Simulation summary

Ga3PAs2 (Cc), (010) surface, 5.9 Å film by MACE-MPA-0 (machine-learned potential) => specific surface energy 0.67 J m-2
tetragonal Pd2Sb2Sr(100) slab (P4/nmm, No. 129), 9.3 Å film by HSEsol (remark: doubtful: it includes the strain energy of another functional's geometry) => specific surface energy 0.81 J m-2
hexagonal Al3AuPt2Zr3(10-10) slab (P-62m, No. 189), 5.9 Å film by DFT (LDA) (remark: doubtful: it includes the strain energy of another functional's geometry) => specific surface energy 2.41 J m-2
tetragonal NaPoSe2(101) slab (I4_1/amd, No. 141), 5.3 Å film by DFT (LDA) (remark: doubtful: it includes the strain energy of another functional's geometry) => specific surface energy 0.44 J m-2
WN (Pm-3m), (110) surface, 12.5 Å film by DFT (r2SCAN) => specific surface energy 3.58 J m-2
orthorhombic Ga3N2P(100) slab (Imm2, No. 44), 8.5 Å film by PET-OMAD-S (machine-learned potential) => specific surface energy 1.07 J m-2
tetragonal La2O5Pd2(101) slab (P4_2/m, No. 84), 8.5 Å film by WC (remark: doubtful: it includes the strain energy of another functional's geometry) => specific surface energy 1.38 J m-2
MgAu3Zn4 (C2/m), (010) surface, 9.1 Å film by DFT (r2SCAN) => specific surface energy 1.15 J m-2